Calculations on an interstitially incorporated O2 molecule in amorphous gallium-zinc oxide (Ga:Zn molar ratio of 5:1) (relative to gas-phase O2 with the Fermi level at the bottom of the conduction band, in the configuration beside a void that for defect charge 0 is triplet O2, one oxygen atom bonded to zinc at 2.46 Å and the other to no metal) with HSE06 (relaxed in HSE06) (remark: a learned potential made the glass; not checked against measurements, and a related check on crystals missed; without dispersion; one site in one model) yield a ΔEf (charge 0) of 1.71 eV, a ΔEf (charge -1) of 0.54 eV and a ΔEf (charge -2) of -0.49 eV. Calculations on Si–H bond scission by OH⁻(aq) in the SiGe model cluster SiH(GeH3)F–H (3 additional explicit water molecules, 1 M etchant, associative mechanism) with LC-ωPBE-D3(BJ)/SMD//B3LYP-D4 (remark: this method missed its lab check; the change with temperature is unreliable; rough, as its top isn't a saddle) yield a log10 of the pseudo-first-order Eyring rate constant per bond in s⁻¹ at 80 °C and 1 mol/L etchant of 4.4. With transition-state theory on ωB97M-V//r2SCAN+rVV10, we obtain for the reaction O-[C3H9Si]* + MoO2Cl2 → O-MoOCl2(O[C3H9Si])* at a full inhibitor layer of (dimethylamino)trimethylsilane (bound by SiMe3(NMe2) + H* → SiC3H9* + C2H7N; 2.7 per nm²) on a-WO3 surface (4.1 OH nm⁻²) representing the native oxide of tungsten (lateral cell area 1.46 nm², under 10 Pa of gas) (remark: not checked against measurements; one patch of a glass that a learned potential made; with estimated vibrations) a log10 of the surface reaction rate constant relative to the adsorbed state, k in s⁻¹, T = 400 °C of -3.0. Calculations on (Mg, Si)-codoped GaN in the rocksalt structure (16.7% and 16.7% of cation sites, respectively) (zero stress, one Ga32Mg8Si8N48 special quasirandom structure (SQS)) with r²SCAN (remark: the same calculation in r2SCAN+rVV10 missed its lab check) yield an energy relative to the wurtzite-type (B4) structure of 724.6 meV per formula unit.